Simulation summary

Calculations on the barium tin nitride BaSnN₂ (space group I-42d) with HSE06 yield a volume per atom of 18.4 Å³ per atom.